Compound, Space group, System, Theory, Remark, Harmonic mean of the directional hole effective masses [m_e]
CsGeTaS5, P-1, at 2 GPa, PBEsol, -, 0.556
Ge₂Pb₃ZnO₆, #99, -, rVV10, doubtful, 2.534